Calculated properties

compound, space group, system, method, remark, vertical emission energy if radiative (electron capture at charge +3) [eV], vertical photoionization energy (electron release from charge +2) [eV]
monoclinic hafnium dioxide, P21/c, "Te atom occupying an O lattice site (Te_O), 4-fold Hf-coordinated O site, mean distance 2.20 Å, total magnetic moment 1 μB for q = +3 and 0 μB for q = +2, metastable configuration for q = +2", HISS, it has rearranged away from the named sites; one charge is never the lowest (negative U); such values missed their lab check, 2.22, 4.95